Calculated properties

We ran r2SCAN on orthorhombic Sr₂EuCu₃O₇ (strontium europium copper oxide) in Pmmm, no. 47 and found that its largest local moment is 6.02 μ_B, its μ0M is 0.00 T, its absolute spin polarisation at the Fermi level is 0.00 % and its energy of the lowest non-ferromagnetic order relative to the ferromagnetic state is -37 meV per magnetic atom.
When tetragonal ZrVO₄ (zirconium vanadium oxide) in I4₁/a, no. 88 is calculated with r²SCAN+U (remark: the magnetic order is undecided), the largest local moment is 0.76 μ_B, the μ0M is 0.18 T and the energy of the lowest non-ferromagnetic order relative to the ferromagnetic state is 1 meV per magnetic atom.
When rhombohedral YCrB₂O₆ in R-3, no. 148 is calculated with HSE06 (remark: the magnetic order is undecided), the largest local moment is 2.49 μ_B, the μ0M is 0.00 T and the energy of the lowest non-ferromagnetic order relative to the ferromagnetic state is 0.0 meV per magnetic atom.
When FeCoB2 in Pmc21 is calculated with r2SCAN (remark: the magnetic order is undecided), the largest local moment is 1.76 μ_B, the μ0M is 0.00 T, the absolute spin polarisation at the Fermi level is 0.00 % and the energy of the lowest non-ferromagnetic order relative to the ferromagnetic state is -3 meV per magnetic atom.